Calculated properties

Crystal; Space group; System; Theory; Remark; Result
LaOsSi3; No. 107; -3% biaxial strain in the (001) plane; SCAN; -; calculated band gap 0.00 eV
InGeS3; P-31m; -; r2SCAN+rVV10; -; electron effective mass 0.23 mₑ
TiNiSi4; No. 166; +0.75% uniaxial strain along [11-20]; hybrid DFT (HSE06); -; volume 14.5 A^3/atom
AlScN2; No. 12; -; DFT (r2SCAN); -; static dielectric constant κ 48.0
antiperovskite Na3TeH; -; -; r2SCAN-L; -; calculated minimum direct band gap 3.487 eV
Ga4Al2NSb5; No. 156; -; SevenNet-0 (machine-learned potential); -; volume 27.2 A^3/atom
K2AlInO4; No. 10; -; DFT (r2SCAN); -; calculated minimum direct band gap 3.731 eV
Y2ZnPt3; No. 166; -; hybrid DFT (HSE06); -; calculated band gap 0.00 eV
Ga3AlP4; No. 8; -; MACE-MPA-0 (machine-learned potential); -; frequency of the lowest Γ-point optical mode (negative values denote imaginary frequencies) 77.99 cm^-1
YHfSb; No. 129; -; hybrid DFT (HSE06); -; DOS within ~0.2 eV of E_F 0.630 states/eV per atom
CdAl4As4Te; No. 160; -; SCAN; -; electron effective mass 0.34 mₑ
Ca2PbS3; No. 164; -; DFT (PBEsol); -; bulk modulus B_0 61 GPa
Mg3ScAg4; No. 123; -; MACE-MPA-0 (machine-learned potential); -; frequency of the lowest Γ-point optical mode (negative values denote imaginary frequencies) 52.96 cm^-1
TiZn5Sb; No. 123; -; PET-OMat-S (machine-learned potential); -; "elastic stiffness c11 68.88 GPa; elastic stiffness c12 84.64 GPa; elastic stiffness c13 60.40 GPa; elastic stiffness c33 99.82 GPa; elastic stiffness c44 37.74 GPa"
BaMgBiF; No. 129; +2% biaxial strain in the (001) plane; r2SCAN+D3(BJ); without LO-TO splitting; highest phonon wavenumber at q = 0 (without LO–TO splitting) 267 cm^-1
H3BOF4; No. 2; at 3 GPa; rVV10; -; frequency of the lowest Γ-point optical mode (negative values denote imaginary frequencies) 95.50 cm^-1